Calculated properties

With a mean-field microkinetic model on optB88-vdW//rev-vdW-DF2 (worse than guessing on published processes), we obtain for thermal ALD of Ru on Ru(0001) using sequential CpRu(CO)2Me, O2 and H2 pulses (doses: 10 Pa for 2 s then 100 Pa for 10 s then 100 Pa for 10 s, with 5 s purges) (remark: this model missed its lab check; the model has no sink for the precursor's carbon, so any that stays limits growth; no growth of Ru, with solid RuO2 favoured; that may be false, as this functional puts deposition too far uphill) a net Ru GPC at 100 °C of 0.00 atoms/nm².